Calculated properties

compound  system  theory  remark  average adsorption energy E_ads per H₂O molecule, referenced to the clean slab (negative if favourable) [eV]
a free-standing (010) film of 6 cation layers cut from polar orthorhombic (Pca21) HfO2  polar axis c, with 1 H2O taken up on each face per 26 Å² cell  PBEsol on r²SCAN+rVV10 geometries  the same calculation in r2SCAN+rVV10 missed its lab check; the bare film is only metastable  -1.918